Computed values

Compound	System	Method	Remark	Result
(Y, Li) co-doped anatase TiO₂ (1 Y_Ti + 1 Li_i in 8 f.u.)	lowest arrangement found, stress-free, space group P1, the ideal anatase cell's axes a ≤ b, single domain at 0 K and fixed strain	r2SCAN+rVV10 with PBEsol's Born charges and ε∞	this method missed its lab check; functionals give different space groups; the cell is polar, so this may be a frozen ferroelectric's response	⟨εs⟩ 45.2; static relative permittivity along the a axis 37.3; static dielectric constant along b 76.5; zero-frequency relative permittivity for E ∥ c 21.9
Hf₀.₅Zr₀.₅O₂ with the monoclinic P21/c structure and dual cation substitution by Gd (6.25%) and Ta (6.25%)	stress-free, one quasi-random Hf14Zr14Gd2Ta2O64 cell	r2SCAN+rVV10	-	mean static relative permittivity at constant strain 19.2; lowest principal clamped static permittivity ε^S 15.5; ε2^S (static, ε1^S ≤ ε2^S ≤ ε3^S, principal values) 20.2; maximum principal static dielectric constant, strain-clamped 21.8
(Al, H) co-doped anatase TiO₂ (1 Al_Ti + 1 H_i in 16 f.u.)	lowest arrangement found, stress-free, space group P1, the ideal anatase cell's axes a ≤ b, single domain at 0 K and fixed strain	LDA	the same calculation in r2SCAN+rVV10 missed its lab check	⟨εs⟩ 39.8; static relative permittivity along the a axis 46.8; static dielectric constant along b 47.6; zero-frequency relative permittivity for E ∥ c 25.2
polar orthorhombic (Pca21) ZrO2 with Gd on 6.25% of the cation sites and compensating vacancies on 1.56% of the O sites	(001) film at -2% biaxial strain, one quasi-random Zr30Gd2O63 cell	r²SCAN	not checked against measurements	mean static relative permittivity at constant strain 27.7; film k value (static, out-of-plane, fixed strain) 36.1; ε∞ (mean) 4.97; static relative permittivity εr along the long axis a at constant strain 20.6; ε22^S (static) 26.3; εcc(0) at fixed strain, c being the polar axis 36.1